First-principles data

Ba2 Fe1 O6 Sc1 [P4/mmm], P4/mmm order with 67% unlike pairs by SevenNet-l3i5 (machine-learned potential) => energy relative to the Fm-3m order -1.283 meV/atom
O1 Se3 Sr4 [P4/mmm] by SevenNet-0 (machine-learned potential) => bulk modulus 44 GPa
PuGa2 [P6/mmm] by WC => magnetic moment 1.86 μB/atom
C10H8I2N2Pd [C2/c] by HISS+SOC => theoretical band gap 2.72 eV
L12 TiPt3, +1% uniaxial strain along [001], other dimensions held by PET-OMAD-S (machine-learned potential) => energy relative to the unstrained cell 1.669 meV/atom, uniaxial stress, positive in tension 3.568 GPa
Hf1 Mo4 N2 Si1 [P-6m2] by LDA => theoretical band gap 0.00 eV
Ba2CoAuN [P4/mmm], +1% biaxial strain in the (001) plane, other dimensions held by r2SCAN (remark: doubtful) => energy relative to the unstrained cell 1.774 meV/atom
Ag1 Pd8 [I4/mmm], +2.4% biaxial strain in the (001) plane by GFN1-xTB (tight binding) => volume 16.3 Å³/atom